Relaxed structures from a DFT study of Hf on Ge's site next to N on O's site in GeO2 (P3121)

They can include metastable forms and reference structures, such as a clean host or a free molecule. Learned potentials proposed many of the starting structures, and made any amorphous part.

A periodic cell (Ge41HfNO83, charge +1, net moment 2 μB), relaxed in r2SCAN:
126
Lattice="-2.4937 4.3191 -11.3492 12.4683 -4.3191 0 -9.9746 -8.6383 0" pbc="T T T"
Ge -6.103 -1.959 -11.34
Ge -1.079 -1.993 -11.347
Ge 3.844 -1.966 -11.346
O -4.264 -4.64 -10.86
O -6.764 -0.412 -10.877
O -9.065 -4.772 -10.837
O 0.794 -4.815 -10.772
O -1.714 -0.465 -10.797
O 3.228 -0.42 -10.845
Hf -2.947 2.796 -10.724
O 8.191 -0.131 -10.642
O 1.119 -7.605 -10.175
O -1.236 -3.052 -9.966
O 3.692 -3.035 -9.974
O 1.201 1.266 -10.023
O -3.935 -7.186 -9.936
O -6.248 -2.968 -9.919
O -3.614 1.227 -9.828
Ge -10.136 -4.371 -9.538
Ge 4.73 -4.343 -9.478
Ge 2.237 -0.025 -9.461
Ge -0.229 -4.363 -9.429
Ge -5.249 -4.317 -9.447
Ge -2.696 -0.177 -9.383
Ge 7.054 0.171 -9.351
O -1.335 2.93 -9.117
O 3.718 -5.669 -8.958
O -6.319 -5.604 -8.957
O 1.214 -1.336 -8.95
O 6.122 -1.248 -8.953
O -1.289 -5.651 -8.927
O -3.727 -1.471 -8.9
O -9.331 -3.921 -8.077
O 0.761 -3.946 -8.051
O 5.756 -3.915 -8.129
O 3.218 0.42 -8.086
O -4.256 -4.02 -8.031
O -1.66 0.292 -8.038
O -1.915 -8.167 -7.946
Ge -6.141 -6.668 -7.58
Ge 3.841 -6.71 -7.561
Ge 1.369 -2.388 -7.561
Ge 6.335 -2.357 -7.61
Ge -1.159 1.892 -7.606
Ge -1.187 -6.647 -7.494
Ge -3.62 -2.496 -7.482
O 0.514 1.842 -7.168
O 3.023 -2.603 -7.054
O 8.001 -2.546 -7.123
O -4.497 -6.908 -7.043
O 0.473 -6.925 -7.045
O -7 -2.691 -7.021
O -1.977 -2.704 -6.947
O 0.485 -10.3 -6.298
O -6.983 -5.994 -6.201
O 2.989 -6.03 -6.203
O -4.494 -1.757 -6.167
O 0.513 -1.691 -6.206
O 5.542 -1.743 -6.185
O -2.012 -5.942 -6.131
Ge 6.322 -6.299 -5.663
Ge -8.64 -6.212 -5.725
Ge -3.666 -6.233 -5.657
Ge 1.343 -6.247 -5.686
Ge 3.885 -1.93 -5.69
Ge 8.817 -1.895 -5.723
Ge -1.107 -1.946 -5.629
O -1.729 -8.989 -5.165
O 3.196 -9.005 -5.185
O 0.734 -4.688 -5.192
O 5.696 -4.737 -5.223
O -1.74 -0.383 -5.179
O 3.347 -0.332 -5.241
O -4.282 -4.687 -5.144
O -8.784 -7.339 -4.395
O 8.692 -2.978 -4.355
O -3.783 -7.298 -4.276
O 1.203 -7.276 -4.281
O 3.74 -2.983 -4.298
O 6.207 -7.293 -4.226
O -1.195 -2.928 -4.175
Ge 2.3 0.051 -3.898
Ge -2.734 -8.599 -3.784
Ge 2.22 -8.601 -3.789
Ge -0.178 -4.29 -3.758
Ge 4.772 -4.3 -3.803
Ge 9.728 -4.266 -3.816
Ge -5.214 -4.274 -3.726
O 1.389 -1.374 -3.48
O 1.168 -9.904 -3.301
O 3.731 -5.593 -3.266
O 8.722 -5.591 -3.285
O 6.224 -1.283 -3.281
O -6.242 -5.57 -3.192
O -1.236 -5.559 -3.216
O -6.752 -8.211 -2.46
O 5.849 -3.931 -2.473
O -1.735 -8.199 -2.408
O 3.237 -8.225 -2.419
O -4.132 -3.87 -2.394
O 0.865 -3.893 -2.407
O 10.691 -3.873 -2.41
Ge 1.636 -2.364 -2.069
Ge 1.311 -10.948 -1.907
Ge -6.094 -6.709 -1.877
Ge -1.105 -6.668 -1.871
Ge 3.888 -6.688 -1.915
Ge 6.432 -2.38 -1.937
Ge -3.618 -2.289 -1.881
O 2.977 -11.201 -1.459
O 3.264 -2.646 -1.506
O -4.452 -6.972 -1.361
O 5.533 -6.952 -1.398
O 0.541 -6.945 -1.372
O 8.092 -2.565 -1.435
N -1.902 -2.25 -1.053
O 0.883 -1.543 -0.743
O -4.323 -10.412 -0.489
O 0.521 -10.295 -0.488
O -6.962 -6.136 -0.468
O 3.057 -6.061 -0.508
O -1.966 -5.995 -0.502
O 7.985 -5.993 -0.502
Ge 3.832 -10.655 -0.047
Ge -1.145 -10.508 -0.008
Ge 3.99 -2.009 -0.043

A periodic cell (Ge41HfNO83, net moment 1 μB), relaxed in r2SCAN:
126
Lattice="-2.4937 4.3191 -11.3492 12.4683 -4.3191 0 -9.9746 -8.6383 0" pbc="T T T"
Ge -3.641 -6.212 -11.338
Ge -1.119 -1.955 -11.324
Hf -3.438 2.51 -11.259
O -4.261 -4.657 -10.85
O -6.76 -0.406 -10.853
O 3.256 -0.405 -10.857
O 0.755 -4.754 -10.817
O -9.135 -4.739 -10.836
O -1.757 -0.428 -10.782
O 8.221 -0.145 -10.689
O 1.211 -7.408 -10.012
O 3.698 -3.006 -9.978
O 1.229 1.29 -10
O -3.888 -7.206 -9.912
O -6.28 -2.993 -9.948
O -1.248 -3.016 -9.94
O -3.729 1.217 -9.853
Ge -10.195 -4.369 -9.496
Ge -5.257 -4.314 -9.451
Ge 4.728 -4.313 -9.465
Ge 2.263 -0.012 -9.475
Ge -0.229 -4.333 -9.437
Ge -2.73 -0.105 -9.359
Ge 7.145 0.159 -9.365
O 1.237 -1.325 -8.966
O 6.205 -1.259 -8.958
O -1.282 2.949 -9.02
O -6.306 -5.613 -8.95
O -1.274 -5.626 -8.919
O 3.69 -5.617 -8.949
O -3.743 -1.431 -8.891
O -9.27 -3.928 -8.081
O 0.772 -3.926 -8.062
O 5.753 -3.893 -8.112
O 3.243 0.406 -8.089
O -4.263 -3.994 -8.042
O -1.704 0.337 -8.013
O -1.879 -8.153 -7.936
Ge -6.129 -6.68 -7.574
Ge 3.833 -6.699 -7.584
Ge 1.385 -2.369 -7.573
Ge 6.375 -2.349 -7.599
Ge -1.132 1.927 -7.586
Ge -1.157 -6.633 -7.493
Ge -3.625 -2.47 -7.492
O -6.98 -2.61 -7.093
O 3.033 -2.598 -7.056
O 8.018 -2.588 -7.066
O 0.528 1.753 -7.097
O -4.485 -6.923 -7.044
O 0.493 -6.912 -7.021
O -1.977 -2.684 -6.975
O 0.523 -10.331 -6.221
O -6.972 -6.015 -6.192
O 3.01 -6.05 -6.185
O 0.523 -1.676 -6.221
O 5.548 -1.713 -6.197
O -2.005 -5.933 -6.137
O -4.493 -1.773 -6.148
Ge -8.622 -6.257 -5.689
Ge 1.365 -6.257 -5.653
Ge 6.307 -6.291 -5.686
Ge -3.654 -6.243 -5.662
Ge -1.099 -1.947 -5.65
Ge 3.899 -1.929 -5.692
Ge 8.855 -1.933 -5.678
O 3.221 -9.043 -5.153
O -4.315 -4.713 -5.161
O 0.755 -4.706 -5.152
O 5.718 -4.731 -5.189
O 3.33 -0.351 -5.212
O -1.715 -9.024 -5.143
O -1.739 -0.403 -5.15
O -8.767 -7.36 -4.339
O 6.085 -7.362 -4.321
O -3.768 -7.315 -4.286
O 1.209 -7.321 -4.274
O 3.749 -2.983 -4.302
O 8.713 -3.003 -4.3
O -1.192 -2.958 -4.229
Ge 2.296 0.01 -3.851
Ge -2.729 -8.619 -3.778
Ge 2.228 -8.642 -3.772
Ge -5.344 -4.339 -3.798
Ge 4.763 -4.305 -3.787
Ge 9.713 -4.332 -3.78
Ge -0.186 -4.292 -3.731
O 1.36 -1.392 -3.42
O 1.198 -9.959 -3.273
O -6.332 -5.686 -3.299
O 3.706 -5.59 -3.264
O 8.669 -5.642 -3.306
O 6.22 -1.295 -3.271
O -1.231 -5.593 -3.235
O -6.753 -8.258 -2.412
O -1.746 -8.21 -2.394
O 3.219 -8.223 -2.396
O -4.399 -3.931 -2.399
O 0.9 -3.931 -2.406
O 5.811 -3.924 -2.44
O 10.696 -3.934 -2.374
Ge 1.602 -2.383 -2.002
Ge 1.324 -11.004 -1.875
Ge -6.131 -6.714 -1.896
Ge -1.125 -6.671 -1.866
Ge 3.845 -6.673 -1.898
Ge -3.643 -2.423 -1.942
Ge 6.402 -2.374 -1.907
N -1.935 -2.718 -1.458
O 3.244 -2.639 -1.472
O 2.979 -11.252 -1.386
O -4.482 -6.942 -1.383
O 5.488 -6.931 -1.393
O 8.057 -2.585 -1.399
O 0.515 -6.937 -1.344
O 0.831 -1.611 -0.655
O -4.358 -10.365 -0.482
O 0.507 -10.308 -0.494
O -6.975 -6.059 -0.514
O 7.996 -6.057 -0.544
O -1.994 -6.013 -0.5
O 3.012 -6.019 -0.506
Ge 3.845 -10.617 -0.007
Ge -3.642 -6.274 0
Ge 6.355 -6.278 -0.023
Ge 3.953 -1.963 -0.017

A periodic cell (Ge41HfNO83, charge -1), relaxed in r2SCAN:
126
Lattice="-2.4937 4.3191 -11.3492 12.4683 -4.3191 0 -9.9746 -8.6383 0" pbc="T T T"
Ge 1.348 -6.299 -11.346
Ge -3.619 -6.245 -11.299
Ge -6.131 -1.948 -11.341
Ge -1.127 -1.938 -11.31
O -4.282 -4.673 -10.873
O 3.253 -0.399 -10.858
N 8.272 -0.092 -10.879
O -9.133 -4.736 -10.845
O 0.759 -4.748 -10.815
O -6.763 -0.404 -10.849
O -1.77 -0.413 -10.778
O 1.265 -7.361 -9.965
O 3.698 -3.004 -9.982
O 1.225 1.293 -10.007
O -6.276 -2.993 -9.947
O -1.245 -3.013 -9.937
O -3.867 -7.174 -9.848
O -3.756 1.265 -9.824
Ge -10.182 -4.368 -9.495
Ge -5.253 -4.326 -9.468
Ge 4.742 -4.296 -9.454
Ge 2.264 -0.001 -9.476
Ge 7.244 0.123 -9.501
Ge -0.228 -4.335 -9.435
Ge -2.762 -0.05 -9.368
O 1.242 -1.318 -8.969
O 6.175 -1.211 -8.968
O -1.245 2.95 -9.003
O -6.316 -5.604 -8.94
O -1.268 -5.623 -8.913
O 3.704 -5.6 -8.933
O -3.747 -1.409 -8.907
O -4.26 -3.987 -8.061
O -9.229 -3.935 -8.09
O 0.783 -3.92 -8.067
O 5.76 -3.864 -8.105
O 3.227 0.417 -8.08
O -1.705 0.341 -8.02
O -1.913 -8.176 -7.944
Ge -6.122 -6.675 -7.572
Ge 3.845 -6.7 -7.583
Ge 1.391 -2.364 -7.576
Ge 6.39 -2.296 -7.638
Ge -1.127 1.923 -7.581
Ge -1.172 -6.68 -7.517
Ge -3.622 -2.46 -7.524
O -6.968 -2.601 -7.086
O 3.039 -2.588 -7.058
O 8.02 -2.576 -7.074
O 0.528 1.73 -7.074
O -4.494 -6.928 -7.022
O 0.487 -6.929 -7.027
O -1.973 -2.685 -7.01
O 0.53 -10.328 -6.216
O 3.007 -6.071 -6.183
O -6.973 -6.006 -6.192
O -4.477 -1.777 -6.16
O 0.52 -1.678 -6.227
O 5.569 -1.712 -6.198
O -1.992 -5.951 -6.146
Ge -8.617 -6.258 -5.681
Ge -3.637 -6.251 -5.663
Ge 1.358 -6.285 -5.659
Ge 6.327 -6.288 -5.683
Ge -1.11 -1.953 -5.675
Ge 3.922 -1.924 -5.701
Ge 8.854 -1.918 -5.693
O -4.292 -4.716 -5.163
O 5.73 -4.735 -5.178
O -1.765 -0.417 -5.183
O 3.346 -0.35 -5.214
O -1.701 -9.01 -5.139
O 3.223 -9.048 -5.14
O 0.775 -4.725 -5.148
O -8.746 -7.36 -4.329
O -3.759 -7.315 -4.277
O 1.205 -7.341 -4.273
O -6.359 -3.044 -4.321
O -1.21 -2.986 -4.273
O 3.765 -2.98 -4.314
O 8.701 -2.993 -4.322
Ge 2.31 0.003 -3.852
Ge 2.221 -8.662 -3.755
Ge -2.718 -8.619 -3.774
Ge -5.314 -4.336 -3.797
Ge -0.191 -4.297 -3.751
Ge 4.772 -4.298 -3.782
Ge 9.704 -4.321 -3.805
O 1.38 -1.405 -3.438
O 1.218 -9.985 -3.254
O -6.309 -5.673 -3.29
O 3.708 -5.577 -3.257
O 8.634 -5.611 -3.326
O 6.241 -1.3 -3.259
O -1.24 -5.588 -3.234
O -6.735 -8.258 -2.417
O -1.735 -8.205 -2.393
O 3.22 -8.212 -2.393
O -4.347 -3.916 -2.417
O 0.847 -3.909 -2.398
O 5.815 -3.92 -2.432
O 10.723 -3.932 -2.44
Ge -3.65 -2.38 -1.958
Ge 1.579 -2.369 -1.989
Ge -6.127 -6.71 -1.891
Ge -1.121 -6.666 -1.864
Ge 3.837 -6.663 -1.891
Ge 6.424 -2.378 -1.89
Ge 1.312 -11.035 -1.835
O -2.023 -2.629 -1.495
O 3.231 -2.65 -1.482
O 2.986 -11.24 -1.382
O -4.477 -6.933 -1.378
O 5.481 -6.922 -1.388
O 8.065 -2.61 -1.371
O 0.522 -6.911 -1.344
O 0.835 -1.588 -0.655
O 7.986 -6.045 -0.559
O -4.37 -10.365 -0.485
O 0.483 -10.207 -0.54
O -6.978 -6.055 -0.517
O -1.99 -6.012 -0.497
O 3.005 -6.005 -0.5
Ge 6.357 -6.27 -0.021
Ge 3.939 -1.965 -0.031
Hf -1.013 -1.824 -0.002
